Calculated properties

DFT (r2SCAN) run on cubic GaAs (gallium monoarsenide) (F-43m), S substituting for As at the Ga core of the full 60° dislocation, Burgers vector 1/2⟨110⟩, line along ⟨110⟩, glide plane (111), core structure: glide set, with a 5/7 ring and a single period, one defect per 16.0 Å of line finished: S nearest-neighbour distance at the dislocation core (q = +1) = 2.39 Å, Löwdin charge on S at the dislocation core in charge state +1 = -0.09 e, distance of the lowest-energy site from the dislocation core centre, charge state +1 = 4.2 Å, Voronoi excess volume, before segregation, of its most favourable core site at charge +1 = -4.8 %